Computed values

interstitial O near the interface of amorphous Al2O3 on amorphous InGa3Zn2O8, 0.2 Å into the amorphous InGa3Zn2O8 from interface 1, bonded to 1 O at charge +2, bonded to 2 Ga + 2 Zn at charge -2 | DFT (r2SCAN) (remark: one site in one model; includes a wider rearrangement of the stack; the defect moves or rebonds away from this site; the same calculation in HSE06 missed its lab check) | U_eff (q = +1): 0.51 eV
BPSG with an atomic ratio B:P:Si = 3:2:14 (modeled as Si28B6P4O75), reaction P-O + CH3OH → P-OCH3 + H-O of one molecule with one P-O bond, attack on P in one PO4 unit, breaking a representative 1.57 Å bond to the O that bridges 1 P and 1 Si at 123° | r2SCAN on r2SCAN+rVV10 geometries (remark: the same calculation in r2SCAN+rVV10 missed its lab check on reaction energies; the glass is a bond-switching model) | reaction energy relative to the gas-phase molecule and the pristine glass (negative = exothermic): 0.32 eV
orthorhombic lead zirconate (Pbam), interstitial N (N_i), using elemental reference phases for the atomic chemical potentials | rev-vdW-DF2 with HSE06 band edges (remark: a lower state may be missing; not checked against measurements) | formation energy for E_F in the middle of the band gap: 2.95 eV | ground-state defect charge for E_F − E_V = E_g/2: -1 e
β-silicon nitride, complex of a Mg-for-Si substitution and a Si-on-N antisite defect (MgSi–SiN), charge -1, on the N site with 3 Si at 1.73 Å, atom: Si with 2 N at 2.11 to 2.71 Å, 2 Si at 2.18 to 2.19 Å and 1 Mg at 2.50 Å, part of the defect | HSE06 ΔSCF on r2SCAN geometries (remark: such values missed their lab check; the frozen core may make Si's shifts 10 to 20% too large) | change in silicon 2p binding energy from its perfect-crystal value: -4.21 eV
gaseous PtF3, name: platinum trifluoride | binary-encounter-Bethe (BEB) theory on G0W0 levels//ωB97X-D3(BJ) (remark: not checked against measurements) | total electron ionization (EI) cross-section maximum: 9.15 Å² | energy of the electron-impact ionisation cross-section maximum: 104 eV
gas-phase dissociative ionization e⁻ + V(vinyl)4 → V(vinyl)3 + C2H3⁺ + 2 e⁻ | B2GP-PLYP-D3(BJ)//ωB97X-D3(BJ) (remark: not checked against measurements) | minimum energy thermochemically required for the reaction at 0 K: 11.05 eV
a-MgAl2O4, one He atom, most favorable site in one cell, center to nearest glass atom 2.4 Å before insertion, shortest contact after insertion 2.46 Å for He–O, no thermal motion | r2SCAN+rVV10 (remark: a learned potential made the glass) | He Bader charge: -0.04 e | maximum host-atom displacement: 0.06 Å | glass-network distortion energy ΔE_dist: 0.02 eV
amorphous indium zinc oxide with an atomic In:Zn ratio of 1:3, In atom (bonded to 5 O at 2.10 to 2.20 Å), defect-free quenched configuration #6 | DFT (r2SCAN) (remark: such values missed their lab check, which had only other elements; a learned potential made the glass) | QCC C_Q for In-115: -118 MHz | η_Q: 0.56
GaEt3 adsorbed on bare rutile SnO2(110), coverage 0.78 per nm², reacted: split into GaC4H10 (on O) and C2H5 (on O), 1 Ga-C bond opened | rev-vdW-DF2//r2SCAN+rVV10 (remark: not checked against measurements; electrons probably enter the slab's conduction band, so it's sensitive to the cell and method; depends on the slab's thickness; other products may be lower) | reactive adsorption energy from the gas (negative if exothermic): -3.79 eV
orthorhombic ordered Mg0.5Zn0.5O (Pmc21), interstitial Si (Si_i), ordered alloy | hybrid DFT (HSE06) (remark: a lower state may be missing; may be too deep; a charge may not be stable; the host's gap may be too narrow; a less sure level; this method missed its lab check) | ε(4+/3+) − E_v: 2.76 eV | E_c − ε(4+/3+): 1.11 eV | ε(3+/2+) − E_v: 2.80 eV | E_c − ε(3+/2+): 1.06 eV
Pca2_1 HfO2 (100) slab in vacuum (6 cation layers), 1×2 surface cell, polar axis c, bare, 1 La and 1 F replacing Hf and O respectively per 51 Å² cell, dopants one cation layer beneath the surface | r2SCAN on r2SCAN+rVV10 geometries (remark: not checked against measurements) | La doping energy relative to hexagonal La2O3 and HF as reactants and monoclinic HfO2 and H2O as products: -0.405 eV per La | change in vacuum-level offset upon doping (face nearer the dopants minus far face): -0.33 eV
reaction Cu(CF3C(O)CC(CF3)O)(vtms)* → Cu(vtms)* + CF3C(O)CC(CF3)O* on Al/Cu-terminated θ-CuAl2(101), vtms: vinyltrimethylsilane, SiC5H12 | rev-vdW-DF2 (remark: this method missed its lab check; a bond is so stretched that an adsorbate may be little more than its pieces; the saddle has no imaginary mode on a rigid slab) | barrier height from the adsorbed reactant to the transition state: 0.03 eV
bare Ni(111) substrate, ordered monolayer of the phosphonic acid C6H7O3P (R-PO(OH)2 → RPO3H* + ½ H2, R = phenyl), packing density 4.81 molecules/nm², 2 per supercell | r2SCAN+rVV10 on rev-vdW-DF2 geometries (remark: not checked against measurements) | per-molecule reaction energy ΔE_r (from the uncoated surface and gaseous reactant, ΔE_r < 0 favorable): -2.16 eV | WF of the uncoated surface: 5.00 eV
rhombohedral bismuth selenide (R-3m), interstitial Si (Si_i) | HSE06 + a hydrogenic model with r2SCAN's band mass (remark: a lower state may be missing; spin-orbit coupling matters here, and is left out; this method missed its lab check) | ε(2+/+) − E_v: 0.84 eV | E_c − ε(2+/+): 0.00 eV | ε(+/0) − E_v: 0.84 eV | E_c − ε(+/0): 0.00 eV
MgF2(110), ligand transfer F* + Ga(NMe2)3 → NMe2* + GaF(NMe2)2, which hands NMe2 to a top Mg atom (originally bonded to 5 F), 1.58 nm² surface cell | ωB97M-V//r2SCAN+rVV10 (remark: not checked against measurements) | adsorption energy before reaction (negative if bound): -2.30 eV | energy change of reaction, separated reactants to products after desorption: 1.72 eV | reaction energy before product desorption, relative to the separated reactants: -0.49 eV | product desorption energy: 2.21 eV
reaction Al(C2H5)3Cl* → Al(C2H5)3* + Cl* on Al-terminated D023-ZrAl3(110) | harmonic transition-state theory on r2SCAN+rVV10//rev-vdW-DF2 (remark: the same calculation in rev-vdW-DF2 missed its lab check on barriers; only an estimate, as no saddle converged; further bonds break past the saddle) | log₁₀ of the forward rate constant k_f (s⁻¹) at 200 °C: 8.9 | log₁₀ of the forward rate constant k_f (s⁻¹) at 300 °C: 9.6 | log₁₀ of the forward rate constant k_f (s⁻¹) at 400 °C: 10.2 | log10 of the site-normalized backward rate constant in s⁻¹ at unit coverages, 300 °C: 5.5
wurtzite GaN (P63mc), F on N's site next to Mn on Ga's site, charge +2, spin 2, about Cs symmetry, nucleus: Ga with 4 N at 1.93 to 1.97 Å, 3.02 Å from the atom with the most spin, mean of 2 alike | hybrid DFT (HSE06) (remark: the isotropic part lacks core polarization) | isotropic hf interaction constant a of ⁶⁹Ga: 12.4 MHz | ⁶⁹Ga anisotropic hyperfine parameter b (A∥ = a + 2b): 1.14 MHz
C (Fd-3m), cleavage on the (311) plane, cut between atomic planes 0.80 Å apart, reconstructed in a cell of 4.36 × 5.03 Å at 107° | PBEsol on rescaled r2SCAN geometries (remark: not checked against measurements; may be of another magnetic state) | relaxed W_sep (two-surface total, lowest-energy r2SCAN geometry found): 9.42 J/m2
In-Ga-Zn oxide (amorphous, 2:1:2 metal atomic ratio), Ga atom (bonded to 4 O; to 5 O without the defect; 3.29 Å from the defect) at interstitial H (charge -1; as a hydroxyl; nearest metals Zn at 2.3 Å, Zn at 2.4 Å, In at 2.4 Å, Zn at 2.5 Å and Ga at 3.3 Å) | DFT (r2SCAN) (remark: not checked against measurements; a learned potential made the glass; it may ionize in a larger cell; metals trap two of the electrons, and in HSE06 such forms are almost never as stable as charge +1; without the cell's charged background, about 0.2 eV higher per unit of positive charge; with the core hole its sign may differ) | initial-state chemical shift of the Ga 1s binding energy from its mean in the defect-free film: 0.23 eV | initial-state Ga 1s core-level binding energy shift relative to the same atom in the defect-free structure: 0.30 eV
amorphous Al2O3 sandwiched between TaN(001) electrodes with 4.8 additional O atoms/nm², Ta atom (bonded to 5 N at 2.22 to 2.28 Å; 1.8 Å from the defect's centre; 4.4 Å into the electrode from the electrode's outer plane) at an N vacancy (4.4 Å into the electrode from the electrode's outer plane) in a stack | DFT (r2SCAN) (remark: one small model of the interface; the stack has a lower, rebuilt form) | ground-state Bader charge of Ta: 1.47 e
In-Ga-Zn oxide (amorphous, 1:2:1 metal atomic ratio), In atom (bonded to 5 O and 1 H; to 5 O without the defect; 2.08 Å from the defect) at interstitial H (charge -1; as H on metal; nearest metals Ga at 1.6 Å, In at 2.1 Å, Zn at 2.9 Å, Zn at 3.4 Å and Zn at 3.4 Å) | LAK on r2SCAN geometries (remark: such values missed their lab check, which had only other elements; a learned potential made the glass; usually not the lowest form at this charge; includes a lasting rearrangement of the glass) | QCC C_Q for In-115: -312 MHz
hydroxylated α-Al2O3(0001) slab carrying 15.3 bridging OH groups per square nanometer of surface, Al atom (bonded to 3 I, and to 3 O of the surface) of intact adsorbed AlI3, 0.73 nm⁻² coverage | r2SCAN on r2SCAN+rVV10 geometries | ground-state Bader charge of Al: 2.33 e | Bader charge on Al in the core-hole state, including the charge of the hole: 2.00 e | gain in QTAIM electron population of the adsorbate due to the core hole (exaggerates the charge transfer): 0.28
gaseous In2(C6H12NO)2(Me)4 in the saturated vapor over solid In2(C6H12NO)2(Me)4 (C6H12NO has SMILES CC([O-])=NC(C)(C)C), molecular crystal, space group P-1, hypothetical packing copied from the Al analogue | r2SCAN+rVV10//rev-vdW-DF2 (remark: the same calculation in rev-vdW-DF2 missed its lab check on differences between like compounds; melting and decomposition are ignored) | y_i at T_sat(1 Torr): 0.41
Si(111) with one Si-H bond per outermost atom, of which 0.9 per nm² are converted to Si-I, recoil ejection of I from the surface, individual trajectory of iodine recoiling perpendicularly outward from the very top of the slab, initial kinetic energy 4.247 eV, 1 I–Si bond to the surface, 0 K, 1.15 nm² cell | r2SCAN molecular dynamics | outward z-displacement of I at time 20.59 fs: 0.51 Å | outward z-displacement of I at time 44.79 fs: 1.03 Å | outward z-displacement of I at time 73.39 fs: 1.53 Å | outward z-displacement of I at time 108.59 fs: 2.01 Å | outward z-displacement of I at time 156.99 fs: 2.51 Å